First-principles data

Calculations on Nb15C8Sb (Cm) with DFT (r2SCAN) yield a B0 of 203 GPa. Calculations on AgFeMo2O8 (P2/c) with r2SCAN+rVV10 yield a B0 of 122 GPa. Calculations on ZrHf3BN3 (Pm-3m) with DFT (r2SCAN) yield a B0 of 246 GPa. With DFT (r2SCAN), we obtain for Fe2Ta (P6_3/mmc) a B0 of 194 GPa. With DFT (r2SCAN), we obtain for ScTiP (Pnma) a B0 of 126 GPa. With DFT (r2SCAN), we obtain for Ni2Fe (Immm) a B0 of 203 GPa. With DFT (r2SCAN), we obtain for Cu2GeTeSe2 (Imm2) a B0 of 63 GPa. Calculations on Nb3InO9 (P2_1) with r2SCAN+rVV10 yield a B0 of 120 GPa.